- isolated AlN(100) slab of 8 cation planes built from the B1 (Fm-3m) phase, 2×2 in-plane cell, uptake of 3 H2O per face per 32 Å²: one-shot HSE06 on r²SCAN+rVV10 orbitals and geometries (remark: not checked against measurements; it may have no barrier to the lower form; sensitive to the arrangement of H; only metastable; the k-mesh can miss a band edge) depth of the bulk conduction band minimum below the mean vacuum level of the two faces -0.32 eV
- unsupported (01-11) film of hexagonal (P-3m1) La2O3, 6 cation layers thick, indexed on a 3.9 × 3.9 × 6.1 Å cell, 2×1 supercell, 1 × (3 O replaced by 2 N) on each face per 55 Å² cell: one-shot HSE06 on r²SCAN+rVV10 orbitals and geometries (remark: not checked against measurements; the k-mesh can miss a band edge) depth of the bulk conduction band minimum below the mean vacuum level of the two faces -0.31 eV
- a free-standing (110) film of 6 cation layers cut from tetragonal (P42/nmc) HfO2, indexed on a 3.6 × 3.6 × 5.2 Å cell, with 1 NH3 taken up on each face per 26 Å² cell: HSE06 on r²SCAN+rVV10 geometries (remark: not checked against measurements; it may have no barrier to the lower form; sensitive to the arrangement of H; only metastable; the k-mesh can miss a band edge) depth of the bulk conduction band minimum below the mean vacuum level of the two faces 1.21 eV
- freestanding Hf0.5Zr0.5O2 membrane with (-101) faces and 8 cation layers, derived from the monoclinic P21/c polymorph, Hf/Zr alternating plane by plane, after adsorption of 5 H2O per side per 35 Å² cell: r²SCAN+rVV10 (remark: not checked against measurements; some molecules are loosely bound and turn easily; sensitive to the arrangement of H; the k-mesh can miss a band edge) average electron affinity (EA) of the top and bottom surfaces 1.65 eV
- isolated GaN(0001) slab of 6 cation planes built from the P6_3mc wurtzite phase, 2×2 surface unit cell (35 Å²) with 3 each of OH⁻ and H⁺ adsorbed on the positive and negative sides, respectively: r²SCAN+rVV10 (remark: not checked against measurements; sensitive to the arrangement of H; the k-mesh can miss a band edge) bulk-based EA of the positively polarized surface 2.85 eV
- (010) slab in vacuum with 10 cation layers cleaved from bulk θ-Al2O3 (space group C2/m), indexing cell: 11.8 × 2.9 × 5.6 Å, adsorbates: none: r²SCAN+rVV10 (remark: not checked against measurements; the k-mesh can miss a band edge) depth of the bulk conduction band minimum below the mean vacuum level of the two faces 2.94 eV
- substrate-free TiO2 film (tetragonal rutile, P42/mnm) with (110) orientation and 6 layers of cations, (2×1) surface supercell, unpassivated, 1 Ta_Ti + 1 N_O per 38 Å², dopants in the central layers: one-shot HSE06 on r²SCAN+rVV10 orbitals and geometries (remark: not checked against measurements; one-shot gaps come out too wide in this compound; the k-mesh can miss a band edge) χ (face with higher E_vac) 4.46 eV, χ (surface with lower E_vac) 4.33 eV, calculated band gap Eg (counting any surface states) 3.54 eV
- free-standing cubic (P-43m) ZrO2(111) slab with 5 cation layers, in-plane lattice strained -4.5% biaxially, without adsorbates, symmetry held: r²SCAN+rVV10 (remark: not checked against measurements; keeps its phase only while its symmetry is held; the k-mesh can miss a band edge) bulk-based EA of the positively polarized surface 3.30 eV, depth of the bulk conduction band minimum below the vacuum level of the negative polar face 2.93 eV
- a free-standing (-201) film of 6 cation layers cut from β (C2/m) Ga2O3, indexed on a 12.2 × 3.0 × 5.8 Å cell, 2×1 cell, with 2 × (O added as a peroxide) on each face per 45 Å² cell: one-shot HSE06 on r²SCAN+rVV10 orbitals and geometries (remark: not checked against measurements; the k-mesh can miss a band edge) depth of the bulk conduction band minimum below the mean vacuum level of the two faces 6.50 eV
- a free-standing (101) film of 6 cation layers cut from rutile (P42/mnm) GeO2, 2×1 cell, with 1 × (O replaced by 2 Cl) on each face per 46 Å² cell: one-shot HSE06 on r²SCAN+rVV10 orbitals and geometries (remark: not checked against measurements; the k-mesh can miss a band edge) electron affinity χ referenced to the bulk CBM on the side with the higher vacuum level 5.55 eV, EA (bulk band edge, lower-vacuum-level surface) 5.50 eV
- self-supporting (110) sphalerite-type ZnO film (F-43m) containing 10 cation layers, Miller indices referred to a 4.5 × 4.5 × 4.5 Å cell, 2×2 surface cell, 3 HF adsorbed per 58 Å² cell on each surface: r²SCAN+rVV10 (remark: not checked against measurements; sensitive to the arrangement of H; the k-mesh can miss a band edge) depth of the bulk conduction band minimum below the mean vacuum level of the two faces 5.41 eV
- self-supporting (110)-cut sheet of tetragonal anatase (I41/amd) TiO2 made up of 12 layers of cations, H2O coverage of 3 per 25 Å² on each side: HSE06 on r²SCAN+rVV10 geometries (remark: not checked against measurements; some molecules are loosely bound and turn easily; sensitive to the arrangement of H; the k-mesh can miss a band edge) electron affinity χ referenced to the bulk CBM on the side with the higher vacuum level 3.28 eV, EA (bulk band edge, lower-vacuum-level surface) 3.22 eV